formula & system & theory & remark & result \\
\hline
α-cristobalite SiO$_2$(101) surface with 4.9 single silanol groups per nm² & surface O atom (bonded to H and Si, and to Ga of the adsorbate; donating an H bond to O; 0.1 Å below the adsorbate-free surface's top heavy atom) beside intact adsorbed GaCl3, surface concentration Γ = 0.61 nm⁻² & PBEsol ΔSCF on r2SCAN+rVV10 geometries & its lab check passed, but had no case like this & core-level O 1s binding energy (from the vacuum level of the adsorbate-free surface, calibrated to one measured line) 539.54 eV; core-level O 1s binding-energy shift (relative to the substrate's own line) 1.60 eV \\
hydroxylated monoclinic HfO$_2$(-111) surface (2.3 terminal OH/nm², 2.3 bridging OH/nm²) & surface O atom (bonded to H and 2 Hf; 0.3 Å below the adsorbate-free surface's top heavy atom) beside intact adsorbed NMe3, surface concentration Γ = 0.76 nm⁻² & r2SCAN ΔSCF on r2SCAN+rVV10 geometries & its lab check passed, but had no case like this & core-level O 1s binding energy (from the vacuum level of the adsorbate-free surface, calibrated to one measured line) 536.37 eV; core-level O 1s binding-energy shift (relative to the substrate's own line) 1.16 eV; initial-state part of the O 1s shift (relative to the substrate's own line) 0.23 eV; final-state (screening) part of the O 1s shift (relative to the substrate's own line) 0.93 eV \\
hydroxylated α-Al$_2$O$_3$(0001) termination with 15.3 μ-OH/nm² & surface O atom (bonded to 2 Al, and to Mo of the adsorbate; level with the adsorbate-free surface's top heavy atom) beside the adsorbed product of the step O-H* + MoOCl4 → O-MoOCl3* + HCl, surface concentration Γ = 0.73 nm⁻² & PBEsol ΔSCF on r2SCAN+rVV10 geometries & its lab check passed, but had no case like this; the product may have lower forms & core-level O 1s binding energy (from the vacuum level of the adsorbate-free surface, calibrated to one measured line) 534.79 eV; core-level O 1s binding-energy shift (relative to the substrate's own line) 0.45 eV \\